{"formula": "monoclinic HfO2", "sg": "P21/c", "case": "Si on Hf's site next to Sr on Hf's site, charge -1, spin 1/2, about C1 symmetry, nucleus: Sr with 7 O at 2.27 to 2.61 Å, part of the defect, 4.41 Å from the atom with the most spin", "xc": "DD-PBE0 on HSE06 geometries", "remark": "this charge is never the stable one", "net spin within the atom's Voronoi cell [electrons]": 0.005}
{"formula": "4H-SiC", "sg": "P63mc", "case": "interstitial Pt, 4H polytype, charge -1, spin 1/2, about C1 symmetry, nucleus: Si with 4 C at 1.79 to 1.90 Å, 2.75 Å from the atom with the most spin", "xc": "r2SCAN on HSE06 geometries", "net spin within the atom's Voronoi cell [electrons]": 0.041}